Simulation summary

| Compound | Symmetry | System | Method | Result |
|---|---|---|---|---|
| trigonal diniobium carbide (Nb2C) | P-3m1, no. 164 | Zr-on-Nb substitution (Zr_Nb), 1/18 substitution | r2SCAN meta-GGA | lattice constant a 3.141 Å; lattice constant c 5.001 Å; mean distance from the doped site to its 3 nearest neighbours 2.278 Å; change in volume per atom 0.968 % |
| tetragonal CuPt3Ba2Ge4 | P-4m2, no. 115 | - | r2SCAN meta-GGA | lattice constant a 4.519 Å; lattice constant c 10.14 Å |